Computed values

When a ZrAg/AlGaN₂ (10-10) Schottky junction is calculated with r2SCAN meta-GGA, the γ_int is -1.00 J/m².
When a HfGa₂/InAlAs₂ (001) Schottky junction is calculated with r2SCAN meta-GGA, the γ_int is 0.78 J/m².
We ran r2SCAN meta-GGA on Ag3Sb on AlN(10-10) and found that its γ_int is 1.90 J/m².
We ran r2SCAN meta-GGA on a Mo₂N/β-Ga₂O₃ (100) Schottky junction and found that its γ_int is 0.29 J/m².
We ran r2SCAN meta-GGA on NbIr on ZnO(0001) and found that its γ_int is -1.34 J/m².
When a HfRu/InGaP₂ (110) Schottky junction is calculated with r2SCAN meta-GGA, the γ_int is 0.85 J/m².
When YIn3 on AlGaAs2(110) is calculated with r2SCAN meta-GGA, the γ_int is 0.53 J/m².
We ran r2SCAN meta-GGA on a MgY/ZnO (0001) Schottky junction and found that its γ_int is -8.84 J/m².
We ran r2SCAN meta-GGA on PdSn3 on β-Ga2O3(001) and found that its γ_int is 1.08 J/m².
When a Sb/β-Ga₂O₃ (100) Schottky junction is calculated with r2SCAN meta-GGA, the γ_int is 0.74 J/m².
When TiN on In2AsP(110) is calculated with r2SCAN meta-GGA, the γ_int is 1.73 J/m².
We ran r2SCAN meta-GGA on a Lu/GaAs (001) Schottky junction and found that its γ_int is -3.01 J/m².